Calculated properties

## AsSc₄Se₃ (Cmmm)
DFT-LDA results
calculated E_gap: 0.00 eV

## CrB-type vanadium monoboride (Cmcm), +2.4% biaxial strain in the (100) plane
HSE06 hybrid DFT results
calculated E_gap: 0.00 eV
experimental value: unstrained VB (Cmcm): band gap 0 eV (metallic, no gap)

## PbSe₃TeZn₃ (R3m), on the lattice of CdZn3Se3Te
DFT (PBEsol) results
calculated E_gap: 0.76 eV

## SrY2P (R-3m), on the lattice of CaY2P
N12 results
calculated E_gap: 0.00 eV

## SnTi₃ (Pm3̄m), +1% uniaxial strain along [111], other dimensions held
rSCAN results
calculated E_gap: 0.00 eV

## AuLiSn (P6₃/mmc)
WC results
calculated E_gap: 0.00 eV

## Ca₂Ga₄Sr (Immm), +3.6% biaxial strain in the (001) plane, other dimensions held
DFT (PBEsol) results
calculated E_gap: 0.00 eV

## Mg5ZnO6 (P-3m1), at 20 GPa
DSH results
calculated E_gap: 7.99 eV